Calculated properties

| Crystal | Space group | Theory | Remark | Alloy formation enthalpy from the Immm parent compounds Sr₂CuO₃ and Sr₂CuS₃ [meV per atom] |
|---|---|---|---|---|
| orthorhombic Sr₂CuS₂O | Immm, no. 71 | vdW-DF-C09 | doubtful: the cell and its end members may not have kept one structure | 50.88 |